* (1 0 0)-oriented HfPd2Pt surface [I4/mmm, No. 139], thickness t = 7.9 Å: BEEF-vdW work function 4.6 eV
* (11-20)-oriented AsCNbTi surface [P-6m2, No. 187], thickness t = 8.1 Å: rMS-RPBEl work function 3.8 eV
* Nb2Al3 [C2/m], (100) surface, 10.4 Å film: DFT-r2SCAN work function 4.1 eV
* MgLaAgIn [F-43m], (110) surface, 7.7 Å film: DFT-r2SCAN work function 3.5 eV
* (1 1 0)-oriented Sc4Zr5 surface [I4/mmm, No. 139], thickness t = 6.7 Å: DFT-PBEsol work function 3.4 eV
* (1 1 0)-oriented Au4Ca5Ge surface [P4/mmm, No. 123], thickness t = 5.0 Å: DFT-PBEsol work function 2.6 eV
* Mg3Ag3Zn2 [Immm], (100) surface, 6.7 Å film: DFT-r2SCAN work function 3.4 eV
* NbTa6, (100)-oriented film, film thickness ~10 Å, {210}-oriented with respect to the parent cubic axes, Hf in place of the outermost Ta: mBEEF work function 3.7 eV
* (0 1 0)-oriented IrTi3 surface [Immm, No. 71], thickness t = 8.8 Å: r2SCAN+SOC work function 4.4 eV
* (1 0 0)-oriented AlCaGa2Mg surface [I-4m2, No. 119], thickness t = 8.5 Å: MS0 work function 3.7 eV
* FeIr2Rh [I4/mmm], (100) surface, 7.6 Å film: DFT-HSE06 work function 4.7 eV
* (1 0 1)-oriented Ag4CaZn2 surface [I4/mmm, No. 139], thickness t = 12.5 Å: DFT-r2SCAN work function 4.2 eV
* (1 0 0)-oriented Al2GaV5 surface [I4/mmm, No. 139], thickness t = 3.7 Å: r2SCAN+SOC work function 4.4 eV
* Te2Ti3 [I4/mmm, No. 139], two-dimensional structure, 2L: vdW-DF2 work function 4.3 eV
* (1 0 1)-oriented Au4NiY5 surface [P4/mmm, No. 123], thickness t = 6.9 Å: DFT-r2SCAN work function 3.4 eV
* (1 0 0)-oriented Cu3Pt surface [I4/mmm, No. 139], thickness t = 3.7 Å: DFT-HSE06 work function 4.8 eV
* (10-10)-oriented Cu2GePd6 surface [P-62m, No. 189], thickness t = 6.3 Å: DFT-HSE06 (remark: doubtful) work function 4.7 eV
* (0 1 0)-oriented CuMg2 surface [Fddd, No. 70], thickness t = 4.5 Å: DFT-PBEsol work function 3.6 eV
* BaAg3Sn [I4mm], (100) surface, 9.9 Å film: DFT-HSE06 work function 3.5 eV
* (1 1 0)-oriented ordered CoGa0.2Al0.8 surface [P4/mmm, No. 123], thickness t = 8.0 Å: DFT (LDA) work function 5.0 eV
* (11-20)-oriented C3Si2Ti surface [P3m1, No. 156], thickness t = 4.7 Å: vdW-DF3-opt1 work function 4.7 eV
* (11-20)-oriented Al5IrNi2Rh2 surface [R3m, No. 160], thickness t = 6.2 Å: DFT-HSE06 work function 4.9 eV
* (10-10)-oriented AgMnSe2 surface [P-3m1, No. 164], thickness t = 13.0 Å: DFT-HSE06 work function 5.7 eV
* Hf5Zn [Cmmm], (010) surface, 19.4 Å film: HISS work function 3.6 eV